The recoil ejection of ZnCl from the surface of rearranged amorphous InGaZnO<sub>4</sub> with OH, then modified by adding 5.2 HCl per nm² (collective outward surface-normal kick of ZnCl, 1 Zn-O and 2 Zn-Cl substrate bonds, Zn 1.47 Å below the highest atom, 1.16 nm² cell, 0 K) was studied in r2SCAN molecular dynamics (remark: not checked against measurements; a learned potential made the glass), where its estimated outward kinetic energy E<sub>k</sub> retained by ZnCl<sub>2</sub> after ejection by a recoil of 4.243 eV equals 0.09 eV, its estimated outward kinetic energy E<sub>k</sub> retained by ZnCl<sub>2</sub> after ejection by a recoil of 5.36 eV equals 1.02 eV and its estimated outward kinetic energy E<sub>k</sub> retained by ZnCl<sub>2</sub> after ejection by a recoil of 8.872 eV equals 3.71 eV.